First-principles data

PBEsol gives a sheet of MoSSe (biaxially strained in plane by +1%) a lowest ω_opt(Γ) (< 0 if imaginary) of 127.4 cm⁻¹.
revPBE predicts that ZrMoO5 [Pm] (-1% biaxial strain in the (010) plane) has an atomic volume of 14 Å3/atom.